{"formula": "AuIn3P2Te2", "sg": "P-4m2, #115", "xc": "r2SCAN", "cell volume per atom [Å³ per atom]": 29}
{"formula": "Ga3AlN2As2", "sg": "P3m1, #156", "xc": "LDA", "cell volume per atom [Å³ per atom]": 16}
{"formula": "Li2TlAsI6", "sg": "R-3, #148", "xc": "r2SCAN", "elastic-constant Debye temperature TD [K]": 124.4}
{"formula": "Na2SiMoN4", "sg": "I-4, #82", "xc": "HSE06", "calculated Eg [eV]": 3.5}